Simulation summary

BaMg2Au4 (I4/mmm) / r2SCAN / formation enthalpy: -0.6 eV atom⁻¹
KBa31Ti7VN32 (P1) / r²SCANh / formation enthalpy: -1.0 eV atom⁻¹
B5AsP4 (I-4m2) / r²SCAN+rVV10 / formation enthalpy: -0.4 eV atom⁻¹
BiB2AsO6 (P1) / r2SCAN / formation enthalpy: -1.9 eV atom⁻¹